Task: estimate the r²SCAN result for a (010) slab of intermetallic NbW2Mo3 (space group #65) (9.5 Å slab).
Answer: density of electronic states g(E) within roughly 0.2 eV on either side of the Fermi level 1.397 states/eV per atom

Task: estimate the HSE result for the (11-20) surface of HfZrO (space group P3m1) (4.8 Å film).
Answer: work function Φ 3.2 eV

Q: What does r²SCAN give for Ca2Cu4SiGe (space group P-3m1)?
A: The E_f is -0.3 eV atom⁻¹.

Task: estimate the HISS result for a (100) slab of BaMgO2 (barium magnesium oxide) (space group #129) (5.9 Å slab).
Answer: valence band maximum below the vacuum level 5.3 eV

Task: estimate the r²SCAN result for a neutral O vacancy (next to 2 Ta) in lead iron tantalate (space group #38) (calculated in a cell of 30 atoms) (remark: not the ground state).
Answer: net μ_spin per cell 13 μB and largest atomic spin magnetic moment 3.788 μB

Task: estimate the LDA result for a film with its surfaces parallel to the (110) planes of TiNbO4 (titanium niobium oxide) (thickness ≈ 7 Å, indexed as {100} in the underlying tetragonal cell, Se substituted for the outermost O).
Answer: density of electronic states g(E) within roughly 0.2 eV on either side of the Fermi level 0.472 states/eV per atom

Task: estimate the MACE-MPA-0 (machine-learned potential) result for Zn substituting for Cu in intermetallic Co7Cu (space group #225) (substitution level 1/4).
Answer: energy of substitution -0.2 eV

Q: What does GGA-PBEsol give for a (11-20) slab of CsLaTe2 (cesium lanthanum telluride) (space group #160) (11.7 Å slab)?
A: The calculated electronic band gap is 1.5 eV.